When CdMnTe$_{2}$ (space group Cm, monoclinic) is calculated with DFT-PBEsol, the total magnetic moment per atom is 0.0 Bohr magnetons per atom.

When titanium carbide (TiC) (space group P6$_{3}$/mmc, hexagonal) (at 2 GPa) is calculated with DFT-r2SCAN, the lattice parameter along the a axis is 3.034 angstrom, the cell length c is 5.354 angstrom, the density is 4.659 g/cm3, the mean nearest-neighbour distance is 2.205 angstrom, the shortest bond length from C to its first coordination sphere is 2.205 angstrom and the distance from C to its farthest first-shell neighbor is 2.205 angstrom. Measurements on TiC (face-centred cubic, Fm-3m) at ambient pressure find a density of 4.93 g/cm³ (298 K). Measurements on TiC (hexagonal martensite, P63/mmc) at ambient pressure find a = 3.06 Å (deformation-induced martensite).

We ran DFT-PBEsol on Hg$_{2}$PbSeTe$_{2}$ (space group P3m1, trigonal) and found that its formation enthalpy is -0.1 eV atom⁻¹.

We ran DFT-PBEsol on F$_{6}$KMnV (space group P312, trigonal) and found that its mean atomic volume is 16 Å^3/atom.

When Co$_{2}$Ge$_{2}$PdPt (space group P3m1, trigonal) is calculated with DFT-HSE06, the formation enthalpy is 0.0 eV atom⁻¹.

We ran AM05 on AsCaO$_{6}$Sb (space group P$\bar{3}$1m, trigonal) and found that its conduction-band effective mass is 0.51 m_0.

When Cs2TlAlCl6 (space group Fm-3m) is calculated with DFT-r2SCAN, the mean atomic volume is 31 Å^3/atom.

We ran evGW0@r2SCAN on BTe3O3F15 (space group P63/m) (+3% biaxial strain in the (0001) plane) and found that its calculated minimum vertical band gap is 9.749 eV.

We ran revTPSS on FeGaMn$_{6}$O$_{2}$ (space group Fm$\bar{3}$m, cubic) and found that its total magnetic moment per atom is 2.2 Bohr magnetons per atom.

When Al$_{6}$CrHf (space group P4/mmm, tetragonal) is calculated with DFT-PBEsol, the formation enthalpy is -0.3 eV atom⁻¹.

When Co$_{5}$Si$_{3}$U (space group P4/mmm, tetragonal) (+2.25% biaxial strain in the (001) plane, other dimensions held) is calculated with DFT-PBEsol (remark: doubtful: a control may not isolate what it is meant to, or may not be quite as described), the total magnetic moment per atom is 0.7 Bohr magnetons per atom.

When Ag$_{3}$CrH$_{6}$ (space group C2/m, monoclinic) is calculated with DFT-PBEsol (remark: doubtful), the lowest zone-centre optic mode frequency (negative when imaginary) is -135.1 cm^-1.